First-principles data

Calculations on rhombohedral InGa<sub>5</sub>N<sub>6</sub> in R3 with DFT (PBE) yield a hole conductivity effective mass (directional harmonic mean) of 0.364 m_e. When HfSe2 (P-3m1) is measured, the density is 7.46 g/cm³ and a = 3.748, c = 6.159 Å (octahedral coordination). Calculations on 1T-hafnium diselenide with PBE+D3(BJ) yield a theoretical density of 7.689 g/cm³, a mean nearest-neighbour (NN) spacing of 2.669 Å, a length of lattice vector a of 3.716 Å, a cell length c of 6.075 Å and an average Se-site bond length (3 nearest neighbors) of 2.669 Å. Calculations on tetragonal Ti<sub>2</sub>Mo<sub>2</sub>CN in I-4m2 (+1.2% equibiaxial strain in (100)) with DFT (PBE) yield a volume per atom of 13.0 Å³ per atom. Calculations on WZ gallium arsenide (+2.4% biaxial (0001) strain at constant perpendicular cell length) with DFT (PBE) yield a mean nearest-neighbour (NN) spacing of 2.514 Å, a shortest Ga–neighbor distance in the first coordination shell of 2.514 Å and a longest Ga–X distance (X = first-shell neighbor) of 2.531 Å.